DFT results

Task: estimate the DD-r2SCANH with spin-orbit coupling result for SrAu2O4 (I41/a).
Answer: calculated band-gap energy 3.4 eV

Task: estimate the hybrid DFT (HSE06) result for DyBiO3 (R3c) (remark: 4f levels left out).
Answer: calculated band-gap energy 4.3 eV

Task: estimate the hybrid DFT (HSE06) result for BiThO3(IO3) (Pbca).
Answer: calculated band-gap energy 3.6 eV

Task: estimate the G0W0 with spin-orbit coupling result for KMo2SbO8 (P-1).
Answer: calculated band-gap energy 4.2 eV

Q: What does DFT (r2SCAN) give for ThCoSb (P63mc)?
A: The calculated band-gap energy is 0.0 eV.

Q: What does LAK give for NaMg4AlP4 (C2/m)?
A: The calculated band-gap energy is 2.1 eV.

Q: What does hybrid DFT (HSE06) give for SrPbI4 (Pmc21)?
A: The calculated band-gap energy is 3.0 eV.

Task: estimate the r2SCAN+rVV10 result for Li3CuCl4 (I4/mmm).
Answer: calculated band-gap energy 1.9 eV

Experiment gives CaSb2O6 (layered structure, P-31m) a band gap of 3.6 eV.
Q: What does DFT (r2SCAN) give for CaSb2O6 (P321)?
A: The calculated band-gap energy is 2.7 eV.

Q: What does hybrid DFT (HSE06) give for SrLaSn2As3 (R3m)?
A: The calculated band-gap energy is 0.2 eV.

Task: estimate the DFT (r2SCAN) result for Zn2In(BO3)Cl2 (R32).
Answer: calculated band-gap energy 3.1 eV

Q: What does hybrid DFT (HSE06) give for LiCuO2 (C2/m)?
A: The calculated band-gap energy is 2.3 eV.